Calculations on an ordered monolayer of the phosphonic acid C8H19O3P (R-PO(OH)2 → RPO3H* + ½ H2, R = octyl) on pristine (111) facet of Pd (molecular coverage 4.36 nm⁻², 2 per periodic cell) with rev-vdW-DF2 (remark: r2SCAN+rVV10's magnetism here may be an artefact) yield a number of gauche bonds in the tails of 0 per cell, a mean number of bonds to the surface of 2.5 per molecule and a mean bond length from the molecule's O to the surface's Pd of 2.24 Å.
With rev-vdW-DF2, we obtain for an ordered monolayer of the alkyne C10H18 (C-H* + R-C≡CH → C-CH=CHR*, R = octyl) on fully H-terminated diamond (111), i.e. one H atop each top-layer C (molecular coverage 3.65 nm⁻², 1 per periodic cell) a number of gauche bonds in the tails of 0 per cell, a mean number of bonds to the surface of 1 per molecule and a bond length from the molecule's C to the surface's C of 1.53 Å.